TiMnAgS$_4$ (space group Imma, no. 74), biaxially strained by -1.5% in the (001) plane; r2SCAN meta-GGA; longest Mn–neighbour distance in the first coordination sphere: 2.668 Å; ε$_⊥$ (normal to the (001) plane): 2.401 %
Fe$_2$Mn (space group Fmmm, no. 69), biaxially strained by -0.8% in the (001) plane; DFT (PBEsol); longest Mn–neighbour distance in the first coordination sphere: 2.415 Å; ε$_⊥$ (normal to the (001) plane): 0.561 %
AlCo$_4$Mn$_3$ (space group Cmmm, no. 65); DFT (PBEsol); longest Mn–neighbour distance in the first coordination sphere: 2.432 Å
Ir$_2$MnTa (space group Pmmm, no. 47), at 4 GPa; DFT (PBEsol) (remark: not the ground state); longest Mn–neighbour distance in the first coordination sphere: 2.731 Å; relative volume change: -1.369 %